Simulation summary

Task: estimate the r2SCAN+rVV10 result for one Nb atom on free-standing pristine monolayer 1T-TiS2 (where it lands, in a periodic sheet of 48 atoms).
Answer: φ on the metal-atom side 5.10 eV

Q: What does HSE give for V<sub>In</sub>-H<sub>i</sub> in InGaZnO<sub>4</sub> (IGZO) [P2/m] (Ga and Zn ordered in rows, charge -1, spin 1/2, on the In site with 6 O at a mean 2.19 Å, about Cs symmetry, nucleus: Zn with 5 O at 1.97 to 2.20 Å, 2.02 Å from the atom with the most spin) (remark: the isotropic part lacks core polarization)?
A: The zinc-67 hyperfine interaction along the principal axis of weakest coupling is -13.6 MHz, the zinc-67 hyperfine interaction along the principal axis of intermediate coupling strength is -19.3 MHz and the principal component of A(⁶⁷Zn) with the largest absolute value is -19.8 MHz.